DFT results

Na₄AlInI₆ (space group C2/m) was studied in GGA-PBEsol (remark: doubtful: it relaxed to a cell whose proportions differ from the given one's by over 8%), where its bulk modulus equals 18 GPa.
Within r²SCAN, AgLuZn (space group P6̄2m) is found to have a bulk modulus of 87 GPa.
Ba₄HfSnO₈ (space group Cmmm) was studied in GGA-PBEsol, where its bulk modulus equals 116 GPa.
Within PET-MAD-S 1.6 (machine-learned potential), Cd2Zn2SeS3 (space group C2) is found to have a bulk modulus of 64 GPa.
Within PET-OMAD-S (machine-learned potential), Na₂InBiI₆ (space group R3) is found to have a bulk modulus of 14 GPa.
Cu2HgSiSe4 (space group I-42m) was studied in PET-OMAD-S (machine-learned potential), where its bulk modulus equals 67 GPa.
MnRuP4 (space group P2/m) was studied in MACE-MPA-0 (machine-learned potential), where its bulk modulus equals 161 GPa.
TiCuAl₅ (space group P4/mmm) was studied in PET-OMat-S (machine-learned potential), where its bulk modulus equals 94 GPa.
Cu3Ag3O2 (space group P1) was studied in GGA-PBEsol, where its bulk modulus equals 132 GPa.
Within PET-OMat-S (machine-learned potential), Ti₄N (space group Pm3̄m) is found to have a bulk modulus of 152 GPa.
FrNa₂I₂Br (space group Cm) was studied in PET-MAD-S 1.6 (machine-learned potential), where its bulk modulus equals 14 GPa.
Within MACE-MPA-0 (machine-learned potential), LaZnSi₃ (space group I4̄m2) is found to have a bulk modulus of 76 GPa.
BaPtSnGe₂ (space group I4mm) was studied in GGA-PBEsol, where its bulk modulus equals 82 GPa.
TiMo₂Si₂C₅ (space group R3m) was studied in PET-OMAD-S (machine-learned potential), where its bulk modulus equals 207 GPa.
Within SevenNet-l3i5 (machine-learned potential), SrAg₅Zn (space group I4̄m2) is found to have a bulk modulus of 65 GPa.
Within SevenNet-l3i5 (machine-learned potential), Ba₂Sc₂Si₂O (space group I4/mmm) is found to have a bulk modulus of 34 GPa.
Zr₂WSi₂ (space group P4/mbm) was studied in GGA-PBEsol, where its bulk modulus equals 184 GPa.
Within GGA-PBEsol, K₃RbSeTe (space group R3m) is found to have a bulk modulus of 15 GPa.
Within BEEF-vdW, FrNiH (space group Cmcm) is found to have a bulk modulus of 15 GPa.
Within MACE-MPA-0 (machine-learned potential), In₂H₂O₂SeS (space group Pm) is found to have a bulk modulus of 39 GPa.
Within GGA-PBEsol, LiInP (space group P-3m1) is found to have a bulk modulus of 51 GPa.
Within rVV10, N₂Te₃O (space group Cc) is found to have a bulk modulus of 26 GPa.
SrLa2HfO6 (space group R3) was studied in GGA-PBEsol, where its bulk modulus equals 111 GPa.
Within GGA-PBEsol, La₂LiZnSi₂ (space group P6̄m2) is found to have a bulk modulus of 70 GPa.
Within CAM-B3LYP, Rb₂LaYO₄ (space group P2/m) is found to have a bulk modulus of 79 GPa.
Cs₂HfSe₃ (space group Cmcm) was studied in GGA-PBEsol, where its bulk modulus equals 22 GPa.
VIrSn (space group F4̄3m) was studied in GGA-PBEsol, where its bulk modulus equals 182 GPa.
Within r²SCAN, Ba₂MgB₂O₆ (space group R3̄m) is found to have a bulk modulus of 100 GPa.
Within PET-OMat-S (machine-learned potential), LaAs₂P (space group Pm) is found to have a bulk modulus of 60 GPa.
Within GGA-PBEsol, Rb₂MoCl₄Br₂ (space group I4/mmm) is found to have a bulk modulus of 14 GPa.
LuNiCuZn (space group R3m) was studied in GGA-PBEsol, where its bulk modulus equals 95 GPa.
IrRh₇ (space group Fm3̄m) was studied in HSE, where its bulk modulus equals 308 GPa.